{"formula": "cubic BaCaZnIn", "sg": "No. 216", "case": "Hᵢ× defect, 32 atoms per supercell", "xc": "optB88-vdW", "density of states within about 0.4 eV of the Fermi energy [states/eV per atom]": 0.699}
{"formula": "monoclinic TiRu₃O₈", "sg": "No. 10", "case": "Ti_Ru× defect (site 2 of 2), 48 atoms per supercell", "xc": "r2SCAN meta-GGA", "density of states within about 0.4 eV of the Fermi energy [states/eV per atom]": 0.607}
{"formula": "tetragonal Mg₁₄AgIn", "sg": "No. 123", "case": "Va_Mg× defect (site 5 of 5), 32 atoms per supercell", "xc": "WC", "density of states within about 0.4 eV of the Fermi energy [states/eV per atom]": 0.433}
{"formula": "Y6RuIn2", "sg": "P31m", "case": "Sn substituting for In, 1 in 6", "xc": "HISS", "remark": "doubtful: the cells may differ in a second way, such as a distortion that only some of them made, so their differences needn't come from the stated change", "density of states within about 0.4 eV of the Fermi energy [states/eV per atom]": 0.727}
{"formula": "trigonal LaPt₄Ni", "sg": "No. 162", "case": "Ir_Pt defect (6-fold site), site fraction 1/24", "xc": "HSE06 hybrid DFT", "density of states within about 0.4 eV of the Fermi energy [states/eV per atom]": 0.532}
{"formula": "tetragonal LaRu₂In₂B", "sg": "No. 123", "case": "Va_Ru× defect, 24 atoms per supercell", "xc": "HSE06 hybrid DFT", "density of states within about 0.4 eV of the Fermi energy [states/eV per atom]": 0.341}
{"formula": "Cr3Si-type Ti₃Pt", "xc": "HSE06 hybrid DFT", "density of states within about 0.4 eV of the Fermi energy [states/eV per atom]": 0.872}
{"formula": "tetragonal MgZr₂Sn", "sg": "No. 139", "case": "Zr_Mg× defect, 36 atoms per supercell", "xc": "HSEsol", "density of states within about 0.4 eV of the Fermi energy [states/eV per atom]": 0.519}
{"formula": "monoclinic Ba₈RhPtAg₂", "sg": "No. 10", "case": "Rhᵢ× defect, 24 atoms per supercell", "xc": "HSE06 hybrid DFT", "density of states within about 0.4 eV of the Fermi energy [states/eV per atom]": 0.497}
{"formula": "CaPtGeSi2", "sg": "I4mm", "case": "As substituting for Ge, 1 in 9", "xc": "BLYP", "density of states within about 0.4 eV of the Fermi energy [states/eV per atom]": 0.286}
{"formula": "monoclinic ScCrW₄", "sg": "No. 8", "xc": "HSE06 hybrid DFT", "density of states within about 0.4 eV of the Fermi energy [states/eV per atom]": 0.548, "formation energy referenced to the C2/m phases of ScCr₅ and ScW₅ [meV per atom]": -19.71}
{"formula": "orthorhombic Ru₃CoRh₂Al₆", "sg": "No. 65", "case": "Va_Al× defect (14-fold site), 36 atoms per supercell", "xc": "r2SCAN+rVV10", "density of states within about 0.4 eV of the Fermi energy [states/eV per atom]": 0.564}
{"formula": "LaNiAl", "sg": "P21/c", "case": "Ga substituting for Al, 1 in 8", "xc": "r2SCAN meta-GGA", "density of states within about 0.4 eV of the Fermi energy [states/eV per atom]": 0.526}
{"formula": "tetragonal Ca₈As₅S", "sg": "No. 82", "case": "Va_As× defect (site 2 of 2), 28 atoms per supercell", "xc": "r2SCAN+rVV10", "density of states within about 0.4 eV of the Fermi energy [states/eV per atom]": 0.102}
{"formula": "trigonal TaNbC", "sg": "No. 156", "case": "Va_C× defect, 27 atoms per supercell", "xc": "HSE06 hybrid DFT", "density of states within about 0.4 eV of the Fermi energy [states/eV per atom]": 0.294}
{"formula": "cubic Mo₆PtAg", "sg": "No. 200", "xc": "OFR2", "density of states within about 0.4 eV of the Fermi energy [states/eV per atom]": 0.938}
{"formula": "monoclinic MnCoNi₆", "sg": "No. 12", "case": "Oᵢ× defect, 32 atoms per supercell", "xc": "DFT (PBEsol)", "density of states within about 0.4 eV of the Fermi energy [states/eV per atom]": 1.319, "spin polarisation near the Fermi level [%]": -32.64, "total magnetic moment per cell [μB]": 31.94, "maximum local spin moment [μB]": 2.990}
{"formula": "rhombohedral Au₂Cu₃InSn₆", "sg": "No. 148", "xc": "HSE06 hybrid DFT", "density of states within about 0.4 eV of the Fermi energy [states/eV per atom]": 0.331}
{"formula": "tetragonal Hf₂Ge", "sg": "No. 140", "xc": "r2SCAN meta-GGA", "density of states within about 0.4 eV of the Fermi energy [states/eV per atom]": 0.371}
{"formula": "monoclinic TaMoSiC₃", "sg": "No. 8", "xc": "r2SCAN meta-GGA", "density of states within about 0.4 eV of the Fermi energy [states/eV per atom]": 0.452, "Hill-averaged shear modulus GH [GPa]": 86.42, "Young's modulus (Voigt–Reuss–Hill average) [GPa]": 229.6, "Poisson's ratio νH in the Hill approximation": 0.328, "longitudinal wave speed cL in a polycrystal [km/s]": 6.660, "polycrystalline transverse sound velocity [km/s]": 3.369}
{"formula": "tetragonal Nb₂Pd₉Bi", "sg": "No. 123", "case": "Va_Pd× defect (site 4 of 4), 24 atoms per supercell", "xc": "HSE06 hybrid DFT", "density of states within about 0.4 eV of the Fermi energy [states/eV per atom]": 0.488}
{"formula": "Nb3S4", "sg": "P63/m", "case": "Ni substituting for Nb, 1 in 12", "xc": "DFT (PBEsol)", "density of states within about 0.4 eV of the Fermi energy [states/eV per atom]": 0.410}
{"formula": "triclinic TaNb₃Mo", "sg": "No. 2", "case": "substitutional vanadium on the Ta site, site fraction 1/6", "xc": "BEEF-vdW", "density of states within about 0.4 eV of the Fermi energy [states/eV per atom]": 1.139}
{"formula": "Sr2CaNbO6", "sg": "P21/c", "case": "neutral O vacancy (site 1 of 3), 40-atom cell", "xc": "BEEF-vdW", "density of states within about 0.4 eV of the Fermi energy [states/eV per atom]": 0.772}
{"formula": "trigonal TaNbMo₅P₇", "sg": "No. 156", "case": "Hᵢ× defect, 42 atoms per supercell", "xc": "HSE06 hybrid DFT", "density of states within about 0.4 eV of the Fermi energy [states/eV per atom]": 0.347}
{"formula": "tetragonal RhPt₂Cu₅", "sg": "No. 139", "xc": "GAM", "density of states within about 0.4 eV of the Fermi energy [states/eV per atom]": 0.830}
{"formula": "tetragonal PdCuZnAl", "sg": "No. 99", "case": "In_Zn defect, site fraction 1/8", "xc": "optB88-vdW", "density of states within about 0.4 eV of the Fermi energy [states/eV per atom]": 0.276}
{"formula": "tetragonal USiS", "sg": "No. 129", "case": "Va_Si× defect, 24 atoms per supercell", "xc": "BEEF-vdW", "density of states within about 0.4 eV of the Fermi energy [states/eV per atom]": 1.591, "spin polarisation near the Fermi level [%]": 64.19, "total magnetic moment per cell [μB]": 16.27, "maximum local spin moment [μB]": 1.959}
{"formula": "tetragonal RuPt₄Pd", "sg": "No. 123", "case": "Pd_Ru× defect, 54 atoms per supercell", "xc": "r2SCAN meta-GGA", "density of states within about 0.4 eV of the Fermi energy [states/eV per atom]": 1.284}
{"formula": "cubic LaU₃As₄", "sg": "No. 221", "xc": "r2SCAN+SOC", "density of states within about 0.4 eV of the Fermi energy [states/eV per atom]": 1.050}
{"formula": "tetragonal Rh₈Pd", "sg": "No. 139", "case": "Va_Rh× defect (next to 1 Pd and 11 Rh), 27 atoms per supercell", "xc": "r2SCAN+D3(BJ)", "density of states within about 0.4 eV of the Fermi energy [states/eV per atom]": 1.400}
{"formula": "monoclinic Sc₂BiSbS₄", "sg": "No. 5", "xc": "DFT-LDA", "density of states within about 0.4 eV of the Fermi energy [states/eV per atom]": 0.169}